rev-vdW-DF2 predicts that the dissociation of adsorbed SiCl₂I₂ into adsorbed SiClI₂ and Cl on Si/Ti-terminated C54 TiSi₂(131) (a < b < c setting) (remark: it probably has a faster way to split) has a r(Cl···Si) of the scissile bond in the transition structure of 2.66 Å, an abs(ν_imag) at the TS, rigid slab of 72 cm-1, a net Bader charge of the adsorbate at the transition state of -1.09 e and a ΔZPE‡ (forward) of -0.01 eV.
rev-vdW-DF2 predicts that *SiClI₂ → *SiI₂ + *Cl on the Co/Si-terminated CoSi(100) facet has a r(Cl···Si) of the scissile bond in the transition structure of 2.74 Å, an abs(ν_imag) at the TS, rigid slab of 102 cm-1, a net Bader charge of the adsorbate at the transition state of -0.33 e and a ΔZPE‡ (forward) of -0.01 eV.
rev-vdW-DF2 gives the surface reaction SiH₂Cl₂* → SiH₂Cl* + Cl* on the Si-terminated PtSi(011) surface (axes b < a < c) a r(Cl···Si) of the scissile bond in the transition structure of 2.43 Å, an abs(ν_imag) at the TS, rigid slab of 208 cm-1, a net Bader charge of the adsorbate at the transition state of -0.18 e and a ΔZPE‡ (forward) of -0.05 eV.
rev-vdW-DF2 predicts that SiHCl₃* → SiHCl₂* + Cl* on Ru/Si-terminated RuSi(110) with the CsCl structure (remark: it probably has a faster way to split; DFT didn't follow the whole path) has a r(Cl···Si) of the scissile bond in the transition structure of 2.15 Å, an abs(ν_imag) at the TS, rigid slab of 152 cm-1, a net Bader charge of the adsorbate at the transition state of -0.17 e and a ΔZPE‡ (forward) of -0.02 eV.
rev-vdW-DF2 gives the elementary step SiH₂Cl₂* → SiH₂Cl* + Cl* on NiSi(111) (Ni/Si termination, Si precoverage 2.6 nm⁻²) (A = 1.16 nm²) a r(Cl···Si) of the scissile bond in the transition structure of 2.43 Å, an abs(ν_imag) at the TS, rigid slab of 203 cm-1, a net Bader charge of the adsorbate at the transition state of -0.30 e and a ΔZPE‡ (forward) of -0.05 eV.
rev-vdW-DF2 gives the dissociation of adsorbed SiCl₄ into adsorbed SiCl₃ and Cl on N-covered, Si-terminated tetragonal MoSi₂(112) (7.3 N nm⁻²) (A = 1.24 nm²) (remark: the layer has a lower arrangement that the search missed; the surface itself rearranges; may include a further rebuilding of the surface) a r(Cl···Si) of the scissile bond in the transition structure of 2.16 Å, an abs(ν_imag) at the TS, rigid slab of 89 cm-1, a net Bader charge of the adsorbate at the transition state of -0.24 e and a ΔZPE‡ (forward) of -0.02 eV.
rev-vdW-DF2 gives the reaction cyclo[CH(SiCl)CHCHCHCH]* → cyclo[CH(Si)CHCHCHCH]* + Cl* on Si-terminated ZrSi2(021) (axes c < a < b) a r(Cl···Si) of the scissile bond in the transition structure of 2.70 Å, an abs(ν_imag) at the TS, rigid slab of 113 cm-1, a net Bader charge of the adsorbate at the transition state of -0.65 e and a ΔZPE‡ (forward) of -0.01 eV.